{"formula": "Nb2N", "sg": "P-31m", "case": "Li migration by the vacancy mechanism, on Nb's site, paired with a vacancy of Nb", "xc": "DFT-r2SCAN", "q_Bader(Li) at the transition state [e]": 0.85, "m_Li at the TS [Bohr magnetons]": 0, "V_rel (saddle point) [Å³]": -6.8, "minimum Li-N distance at the transition state [angstrom]": 2.04, "minimum Li-Nb distance at the transition state [angstrom]": 2.65}
{"formula": "ScAl", "sg": "No. 221", "case": "Li diffusion by exchange with a vacancy, replacing aluminum, with an aluminum-site vacancy as its partner", "xc": "DFT-r2SCAN", "Bader charge of Li in the lowest-energy configuration [e]": 0.82, "local magnetic moment on Li in the most stable configuration [Bohr magnetons]": 0, "defect relaxation volume in the ground state [Å³]": 0.0, "nearest lithium-scandium separation in the lowest-energy state [angstrom]": 2.88, "nearest lithium-aluminum separation in the lowest-energy state [angstrom]": 3.32}
{"formula": "an extra Li atom in amorphous GeS2", "case": "charge 0, mean over cells", "xc": "DFT-r2SCAN", "remark": "a learned potential made the glass; charge or spin leaves the guest in some cells; the guest binds to a flaw of the glass in some cells", "Bader charge of Li in the initial-state minimum before the hop [e]": 0.91, "total magnetisation at the starting point of the migration path [Bohr magnetons]": 1, "NN distance of Li (initial state, IS, of the migration path) [angstrom]": 2.51, "strain energy of the glass in the initial state of migration [eV]": 1.01}
{"formula": "zinc-blende GaAs", "sg": "F-43m", "case": "Ga on As's site next to interstitial Li, charge -1, atom: Li with 7 Ga at 2.43 to 2.94 Å and 3 As at 2.56 Å, part of the defect", "xc": "DFT-r2SCAN", "ground-state Bader charge of Li [e]": 0.84}